compound; symmetry; theory; result
NiFe(PO4)2; R3; HSE; "highest Fe on-site moment magnitude within atom-centered spheres 4.04 μ_B; highest Ni on-site moment magnitude within atom-centered spheres 1.77 μ_B; highest O on-site moment magnitude within atom-centered spheres 0.36 μ_B"
Ra2ZnP2; Ibam, orthorhombic; HSE; "calculated Eg^dir 1.45 eV; calculated band-gap energy (incl. SOC) 1.29 eV; calculated lowest direct energy gap with spin–orbit effects 1.36 eV"